DFT results

formula; symmetry; theory; result; lab value
Ni5(Se2O5)2(HSeO3)2Cl4; C2/c; r2SCAN+U shifted to the HSE06 gap; "n (λ = 589 nm, E at 8° to c) 1.80; refractive index (589 nm, nearly ⊥ bc plane) 1.91; index of refraction for b-polarized light (589 nm) 1.92"; -
monoclinic RbCrF4; C2/c, #15; r2SCAN+U shifted to the HSE06 gap; "n (λ = 589 nm, E at 3° to c) 1.51; index of refraction for b-polarized light (589 nm) 1.51; refractive index (589 nm, nearly ⊥ bc plane) 1.55"; -
Fe3BO6; Pnma; r2SCAN+U shifted to the HSE06 gap; "index of refraction along a at a wavelength of 589 nm 2.29; index of refraction for b-polarized light (589 nm) 2.31; refractive index along the c axis at 589 nm 2.24"; -
CsRbTl2Br8; I-4; r2SCAN+rVV10 shifted to the HSE06 gap; "no(589 nm) 1.96; refractive index along the c axis at 589 nm 1.94"; -
monoclinic Ca2HfSnO6; P21/c, #14; r2SCAN shifted to the HSE06 gap; "RI at 589 nm (close to the ab-plane normal) 1.94; index of refraction for b-polarized light (589 nm) 1.96; refractive index for 589 nm light polarised at an angle of 10° to the a-axis 1.96"; -
monoclinic FrCl4F; C2/m, #12; r2SCAN+rVV10 shifted to the HSE06 gap; "index of refraction for b-polarized light (589 nm) 1.49; n (λ = 589 nm, E at 37° to c) 1.50; refractive index for 589 nm light polarised at an angle of 43° to the a-axis 2.30"; -
monoclinic Sr2BiPtO6; C2/m, #12; r2SCAN shifted to the HSE06 gap; "refractive index for 589 nm light polarised at an angle of 8° to the a-axis 2.19; RI at 589 nm (close to the ab-plane normal) 2.60; index of refraction for b-polarized light (589 nm) 5.32"; -
orthorhombic BrF3; Cmc21, #36; r2SCAN+rVV10 shifted to the HSE06 gap; "index of refraction along a at a wavelength of 589 nm 1.42; index of refraction for b-polarized light (589 nm) 1.92; refractive index along the c axis at 589 nm 1.97"; -
monoclinic CaCO3; P21, #4; r2SCAN shifted to the HSE06 gap; "refractive index for 589 nm light polarised at an angle of 46° to the a-axis 1.53; index of refraction for b-polarized light (589 nm) 1.71; n (λ = 589 nm, E at 29° to c) 1.71"; CaCO3 (calcite, R-3c): refractive index 1.6583 (single crystal, at 589 nm, in the basal plane, 293 K)
hexagonal Ta2S3; P6322, #182; r2SCAN shifted to the HSE06 gap; "no(589 nm) 4.58; refractive index along the c axis at 589 nm 4.17"; -
RbTlBr2; P4/mmm; r2SCAN shifted to the HSE06 gap+SOC; "no(589 nm) 2.22; refractive index along the c axis at 589 nm 2.20"; -
monoclinic Na5AcO4; C2/m, #12; r2SCAN shifted to the HSE06 gap; "refractive index for 589 nm light polarised at an angle of 24° to the a-axis 1.77; index of refraction for b-polarized light (589 nm) 1.81; n (λ = 589 nm, E at 36° to c) 1.81"; -
monoclinic NpSe2I2; C2/m, #12; r2SCAN+rVV10 shifted to the HSE06 gap; "real part of the refractive index at 589 nm with the electric field 15° off the b axis 2.32; n (λ = 589 nm, E at 40° to c) 2.68; refractive index for 589 nm light polarised at an angle of 23° to the a-axis 2.98"; -
LiGeSe2; P-1; r2SCAN shifted to the HSE06 gap; "n (λ = 589 nm, E at 50° to c) 2.68; real part of the refractive index at 589 nm with the electric field 42° off the b axis 2.75; refractive index for 589 nm light polarised at an angle of 26° to the a-axis 2.81"; -
triclinic Li3Mn3Ti2O10; P-1, #2; r2SCAN+U shifted to the HSE06 gap; "refractive index for 589 nm light polarised at an angle of 38° to the a-axis 2.10; n (λ = 589 nm, E at 22° to c) 2.18; real part of the refractive index at 589 nm with the electric field 19° off the b axis 2.34"; -
Be3Fe4Si3O12Se; P2; r2SCAN+U shifted to the HSE06 gap; "refractive index for 589 nm light polarised at an angle of 23° to the a-axis 1.79; index of refraction for b-polarized light (589 nm) 1.81; n (λ = 589 nm, E at 24° to c) 1.81"; -
triclinic C7H7Cl2CuN7; P-1, #2; r2SCAN+rVV10 shifted to the HSE06 gap; "n (λ = 589 nm, E at 51° to c) 1.66; real part of the refractive index at 589 nm with the electric field 42° off the b axis 1.86; refractive index for 589 nm light polarised at an angle of 38° to the a-axis 1.93"; -
monoclinic Ca3USc2As6; C2/m, #12; r2SCAN shifted to the HSE06 gap; "RI at 589 nm (close to the ab-plane normal) 4.24; refractive index for 589 nm light polarised at an angle of 9° to the a-axis 4.87; index of refraction for b-polarized light (589 nm) 4.94"; -
tetragonal CrTiWO6; P42nm, #102; r2SCAN+U shifted to the HSE06 gap; "no(589 nm) 2.94; refractive index along the c axis at 589 nm 3.25"; -
monoclinic Bi2MgHfO6; P21/c, #14; r2SCAN shifted to the HSE06 gap; "index of refraction for b-polarized light (589 nm) 2.40; refractive index along c* at a wavelength of 589 nm 2.42; index of refraction along a at a wavelength of 589 nm 2.45"; -
triclinic C20H14BrClN2O2; P-1, #2; r2SCAN+rVV10 shifted to the HSE06 gap; "refractive index (589 nm, nearly ⊥ bc plane) 1.64; real part of the refractive index at 589 nm with the electric field 49° off the b axis 1.99; n (λ = 589 nm, E at 30° to c) 2.22"; -
orthorhombic RbSmCdSe3; Cmcm, #63; r2SCAN+rVV10 shifted to the HSE06 gap; "index of refraction along a at a wavelength of 589 nm 2.54; index of refraction for b-polarized light (589 nm) 2.40; refractive index along the c axis at 589 nm 2.54"; -
monoclinic RbAgHfS3; P21/m, #11; r2SCAN shifted to the HSE06 gap; "refractive index for 589 nm light polarised at an angle of 22° to the a-axis 2.38; index of refraction for b-polarized light (589 nm) 2.67; n (λ = 589 nm, E at 43° to c) 2.70"; -
monoclinic Mn3Pa2O8; C2/m, #12; r2SCAN+U shifted to the HSE06 gap; "n (λ = 589 nm, E at 10° to c) 2.26; index of refraction for b-polarized light (589 nm) 2.28; refractive index (589 nm, nearly ⊥ bc plane) 2.35"; -
monoclinic CeMgS3; P21/m, #11; r2SCAN shifted to the HSE06 gap; "n (λ = 589 nm, E at 11° to c) 2.93; index of refraction for b-polarized light (589 nm) 3.41; refractive index for 589 nm light polarised at an angle of 17° to the a-axis 3.25"; -
Rb2YIO6; R-3m; r2SCAN shifted to the HSE06 gap; "no(589 nm) 1.78; refractive index along the c axis at 589 nm 1.82"; -
monoclinic Er5O4(SeO3)2Cl3; C2/m, #12; r2SCAN shifted to the HSE06 gap; "n (λ = 589 nm, E at 27° to c) 1.87; index of refraction for b-polarized light (589 nm) 1.93; refractive index for 589 nm light polarised at an angle of 28° to the a-axis 1.98"; -
C12H7BrN2O2S; P-1; r2SCAN+rVV10 shifted to the HSE06 gap; "refractive index for 589 nm light polarised at an angle of 17° to the a-axis 1.77; n (λ = 589 nm, E at 22° to c) 1.92; real part of the refractive index at 589 nm with the electric field 47° off the b axis 2.07"; -
tetragonal CsKGeBr4; I4mm, #107; r2SCAN+rVV10 shifted to the HSE06 gap; "no(589 nm) 2.45; refractive index along the c axis at 589 nm 2.02"; -
monoclinic Na3Mg2NpO6; C2/m, #12; r2SCAN shifted to the HSE06 gap; "RI at 589 nm (close to the ab-plane normal) 1.77; refractive index for 589 nm light polarised at an angle of 7° to the a-axis 1.84; index of refraction for b-polarized light (589 nm) 1.85"; -
trigonal KInZrF6; P-31c, #163; r2SCAN shifted to the HSE06 gap; "no(589 nm) 1.61; refractive index along the c axis at 589 nm 1.66"; -
RbNpH2Cl8; P-1; r2SCAN+rVV10 shifted to the HSE06 gap; "real part of the refractive index at 589 nm with the electric field 41° off the b axis 1.75; n (λ = 589 nm, E at 40° to c) 1.79; refractive index for 589 nm light polarised at an angle of 48° to the a-axis 1.82"; -